DFT results

Pt5Se9Te in #1, neutral antisite Pt on the Se sublattice (site 7 of 9), calculated in a cell of 30 atoms
functional: rVV10
electronic DOS in a window of about ±0.4 eV centered on the Fermi energy: 0.282 states/eV per atom

PbZnTe2 in #156
functional: r2SCAN
mh* (harmonic average over directions): 0.262 m₀